Computed values

Q: What does r2SCAN give for P$_{2}$S$_{3}$SnY$_{6}$ [C2/m, monoclinic]?
A: The ε$_{1}$ at 633 nm is 2.9 and the imaginary dielectric function ε$_{2}$(633 nm) is 6.9.

Q: What does r²SCAN+U give for Fe$_{3}$O$_{8}$Te [P2, monoclinic]?
A: The Pugh's ratio B/G is 2.45, the longitudinal speed of sound is 7.26 km/s, the sound velocity v$_{T}$ (shear mode) is 3.73 km/s, the Debye sound velocity v$_{D}$ is 4.18 km/s, the Θ$_{D}$ is 569 K and the κ$_{L}$,min is 1.7 W/mK.

Task: estimate the r2SCAN result for IrSSi [P2$_{1}$/c, monoclinic].
Answer: band gap pressure coefficient 13.5 meV/GPa, calculated V(dE_g/dV) -2.28 eV, calculated volume deformation potential of the minimum direct band gap -2.23 eV and K 168 GPa

Task: estimate the r²SCAN+rVV10 result for Li2TlAlTe4 [I-4].
Answer: formation energy per atom -0.7 eV per atom

Task: estimate the r²SCAN+rVV10 result for K2UPu2S6 [C2/m].
Answer: magnetic moment on the uranium atom 1.96 μ_B and magnetic moment on the plutonium atom 4.70 μ_B

Q: What does r²SCAN+U give for Bi$_{2}$CoMgO$_{6}$ [P2$_{1}$/c, monoclinic]?
A: The N(E$_{F}$) with SOC is 0.35 per eV per atom.

Q: What does r²SCAN+rVV10 give for C18H13BrSe [P-1]?
A: The formation energy per atom is 0.0 eV per atom.

Task: estimate the r2SCAN result for AsHHgO$_{5}$Zn [Pnma, orthorhombic].
Answer: bulk elastic modulus 75 GPa